{"formula": "dicalcium ferrite (Ca2Fe2O5)", "sg": "#99", "xc": "r2SCAN+U", "total magnetic moment per atom [μB per atom]": 0.00}
{"formula": "Ac1 Mn2 Na1 O6", "sg": "#225", "xc": "DFT (r2SCAN)", "maximum local magnetic moment [Bohr magnetons]": 2.37, "Js [T]": 0.00, "energy of the lowest non-ferromagnetic order relative to the ferromagnetic state [meV per magnetic atom]": -111}
{"formula": "As1 Ge1 Ta1", "sg": "#107", "xc": "DFT (r2SCAN)", "formation energy [eV per atom]": -0.21}
{"formula": "Fe2 Mn1 N4 Si1", "sg": "#5", "xc": "PBE0", "Eg (PBE0) [eV]": 2.81}